Crystal	System	Functional	Remark	Result
amorphous Si3N4 surface with 4.3 NH2 nm⁻² and 4.3 NH nm⁻²	reaction N-H* + Ti(NMe2)4 → N-Ti(NMe2)3* + HNMe2 (Ti(NMe2)4 = tetrakis(dimethylamido)titanium) at a full inhibitor layer of acetic acid (bound by AcOH + NH2* → C2H3O2* + NH3; 4.3 per nm²), less one molecule per cell,, 1.16 nm² periodic slab, gas held at 10 Pa	transition-state theory on optB88-vdW//r2SCAN+rVV10	not checked against measurements; from a constrained structure, not a true saddle; its edge-sharing tetrahedra may be unusually reactive; one patch of a glass that a learned potential made; the slab has a lower form; with estimated vibrations	log10 of the site-normalised net rate (s⁻¹) at 150 °C, parallel reactions not considered -2.2; log10 of the site-normalised net rate (s⁻¹) at 250 °C, parallel reactions not considered -2.6; log10 of the site-normalised net rate (s⁻¹) at 350 °C, parallel reactions not considered -2.8
amorphous SiO2 with 4.1 OH per nm²	reaction O-H* + MoOF4 → O-MoOF3* + HF at a full inhibitor layer of bis(dimethylamino)dimethylsilane (bound by SiMe2(NMe2)2 + H* → SiC4H12N* + C2H7N; 2.1 per nm²), 1.45 nm² cell, gas at 10 Pa	transition-state theory on rev-vdW-DF2//r2SCAN+rVV10	not checked against measurements; one patch of a glass that a learned potential made; the slab has a lower form; with estimated vibrations	log10 of the site-normalised net rate (s⁻¹) at 250 °C, parallel reactions not considered -4.6; log10 of the site-normalised net rate (s⁻¹) at 400 °C, parallel reactions not considered -3.8; log10 of the site-normalised net rate (s⁻¹) at 550 °C, parallel reactions not considered -3.3
amorphous Al2O3 with 7.2 OH/nm²	reaction aniline → NHPh* + H* (by N-H scission), 1.11 nm² periodic slab, gas held at 10 Pa	transition-state theory on ωB97M-V//r2SCAN+rVV10	r2SCAN+rVV10 missed its lab check on sticking probabilities; one patch of a glass that a learned potential made; other bonds change too; the product can fall back, so it assumes a further step that takes 1 s; the slab has a lower form; with estimated vibrations	log10 of the site-normalised net rate (s⁻¹) at 150 °C, parallel reactions not considered -8.2; log10 of the site-normalised net rate (s⁻¹) at 250 °C, parallel reactions not considered -7.1; log10 of the site-normalised net rate (s⁻¹) at 350 °C, parallel reactions not considered -8.0; log10 of the site-normalised net rate (s⁻¹) at 450 °C, parallel reactions not considered -8.9